Simulation summary

When Cs4LaCe3Se8 [R-3m] is calculated with r²SCAN+rVV10, the E_f is -2.0 eV/atom.
We ran r²SCAN shifted to the HSE06 gap on KNa3Pa2S6 [C2/m] and found that its refractive index n for 589 nm light polarised at 22° to the c axis is 2.15, its refractive index n at 27° from [010] (λ = 589 nm) is 2.38 and its n (λ = 589 nm, E at 42° to a) is 2.48.
When BaO3Sn2 [C2/m] is calculated with r²SCAN+rVV10, the E_hull is 145 meV per atom, the cohesive energy is 4.94 eV/atom, the density is 5.98 g/cm3 and the formation energy per atom including spin-orbit coupling is -1.981 eV/atom.
When S3ScY [Pnma] is calculated with r2SCAN, the E_hull is 59 meV per atom, the cohesive energy is 5.65 eV/atom and the density is 3.71 g/cm3. In the lab, S3ScY (orthorhombic, Pna21) shows a density of 3.63 g/cm³ (single crystal, X-ray density).
When TaNiP2 [Pnma] is calculated with r2SCAN, the absorption cross section per unit volume of a small sphere in water from 400 to 700 nm is 13 μm²/μm³ and the absorption cross section per unit volume of a small sphere in water from 700 to 1350 nm is 4.6 μm²/μm³.
We ran r2SCAN on AuLa2Sr [P4mm] and found that its optical reflectivity R at 450 nm is 57 %, its optical reflectivity R at 550 nm is 63 %, its optical reflectivity R at 633 nm is 65 % and its optical reflectivity R at 650 nm is 64 %.
When CdCs2O4Th [P2/m] is calculated with r2SCAN, the E_hull is 70 meV per atom, the cohesive energy is 4.74 eV/atom, the density is 7.16 g/cm3 and the formation energy per atom including spin-orbit coupling is -2.275 eV/atom.
When B9CaN [R-3m] is calculated with r2SCAN, the V_zz(Ca) is -3.63 ×10²¹ V/m², the EFG asymmetry (Ca) is 0.00, the magnitude of e²qQ/h at the Ca site is 3.58 MHz, the highest NQR transition frequency for Ca is 0.768 MHz, the V_zz(N) is -6.80 ×10²¹ V/m² and the EFG asymmetry (N) is 0.00.
We ran r2SCAN on LiSm2MnS5 [Cmc21] (remark: 4f levels left out) and found that its E_hull is 0.0 meV per atom, its density is 4.93 g/cm3 and its total mag. moment w/o 4f contribution is 0.00 μB per formula unit.
When Ba3Fe2O9Pb [P-3m1] is calculated with r²SCAN+U, the E_f is -2.1 eV/atom.
When Mn8N [I4/mmm] is calculated with r2SCAN, the λ at the reflectance dip is 480 nm and the R_min at the reflectivity dip is 37 %.
When As4Ca2MgPd3 [P-4m2] is calculated with r2SCAN, the plasma frequency ω_p is 3.25 eV, the RMS Fermi velocity is 4.21 ×10⁵ m/s, the electrical resistivity times electron MFP is 21.9 ×10⁻¹⁶ Ω m², the minimum plasma frequency is 2.53 eV, the maximum Drude plasma frequency is 3.55 eV and the product of resistivity and electron mean free path along the most favourable axis is 18.7 ×10⁻¹⁶ Ω m².